When YAl3O6 (R3) (+2.25% uniaxial strain along [0001], other dimensions held) is calculated with DFT-PBEsol, the εs is 14.3.
We ran N12-SX on Zn2Hg2Se3Te (P3m1) (on the lattice of Cd2Hg2Se3Te) and found that its theoretical Eg (direct) is 0.294 eV.
When Al5N2P3 (Imm2, no. 44) is calculated with hybrid DFT (HSE06) (remark: without LO-TO splitting), the highest-frequency Γ mode without LO–TO splitting is 723 cm⁻¹.
When AlB2-type B2Zr is calculated with DFT (LDA), the electronic density of states near the Fermi level (within about 0.2 eV) is 0.100 states/eV per atom.
When HfSe2SnTe2 (P-3m1, no. 164) is calculated with DFT (LDA), the V/N is 26.1 A^3/atom.
We ran PET-OMAD-S (machine-learned potential) on CGe4Sn3 (P3m1, no. 156) (-1% [0001] uniaxial strain) (remark: without LO-TO splitting) and found that its highest-frequency Γ mode without LO–TO splitting is 582 cm⁻¹.
When RbTlSe (R3m) is calculated with hybrid DFT (HSE06), the theoretical bandgap energy is 1.99 eV.
When MgScSi2 (P4/mmm, no. 123) is calculated with hybrid DFT (HSE06), the Debye characteristic temperature from elastic data is 450.0 K.